crystal, symmetry, experimental value, method, bulk modulus [GPa]
ZrTa2GaC2, P63mc, -, MACE-MPA-0 (machine-learned potential), 197
cubic NbTaBa2O6, Fm-3m, -, GGA-PBEsol, 191
orthorhombic Cu2NiAg, Pmm2, -, PET-OMat-S (machine-learned potential), 137
monoclinic NbTaLu2Se8, C2, -, GGA-PBEsol, 70
chalcopyrite copper gallium telluride, -, bulk modulus = 44 GPa (chalcopyrite), PET-OMAD-S (machine-learned potential), 53
tetragonal MgBaAsBr, P4/nmm, -, vdW-DF2, 29
tetragonal AlIr2TaCa, I-4m2, -, PET-OMat-S (machine-learned potential), 135
tetragonal CdKRbO2, I4mm, -, GGA-PBEsol, 30